MgTi₂Pd₉ (P4/mmm, tetragonal) was studied in DFT (r2SCAN), where its bulk modulus B equals 172 GPa.
Within r²SCAN+rVV10, K₄BeP₂ (R3̄m, rhombohedral) is found to have a bulk modulus B of 20 GPa.
HfTi₅C₃ (C2/m, monoclinic) was studied in DFT (r2SCAN), where its bulk modulus B equals 190 GPa.
Within r²SCAN+rVV10, ordered Ba₀.₅Sr₀.₅AgAs (P3̄m1, trigonal) is found to have a bulk modulus B of 56 GPa.
LaCuAl₂ (Cmcm, orthorhombic) was studied in DFT (r2SCAN), where its bulk modulus B equals 80 GPa.
Within r²SCAN+U, TiTa₃O₆ (R3̄, rhombohedral) is found to have a bulk modulus B of 171 GPa.
Within DFT (r2SCAN), Sc2MgMnC (P4/mmm) is found to have a bulk modulus B of 90 GPa.
MgGeP (R3̄m, rhombohedral) was studied in DFT (r2SCAN), where its bulk modulus B equals 60 GPa.
Ge₃Si₂O(PO₄)₆ (P3̄1c, trigonal) was studied in DFT (r2SCAN), where its bulk modulus B equals 81 GPa.
MnCu₃ (Pm3̄m, cubic) was studied in DFT (r2SCAN), where its bulk modulus B equals 136 GPa.
Gadox (gadolinium oxysulfide) was studied in DFT (r2SCAN), where its bulk modulus B equals 121 GPa.
Y₄ZnTe₃ (Cmmm, orthorhombic) was studied in r²SCAN+rVV10, where its bulk modulus B equals 62 GPa.
BaLa₂CoO₅ (Immm, orthorhombic) was studied in r²SCAN+U, where its bulk modulus B equals 120 GPa.
SrIrO₄ (Pbcm, orthorhombic) was studied in DFT (r2SCAN), where its bulk modulus B equals 133 GPa.
Ba₂Ta₂O₇ (Imma, orthorhombic) was studied in DFT (r2SCAN), where its bulk modulus B equals 156 GPa.
Within r²SCAN+U+rVV10, VO₂Te (C2/m, monoclinic) is found to have a bulk modulus B of 60 GPa.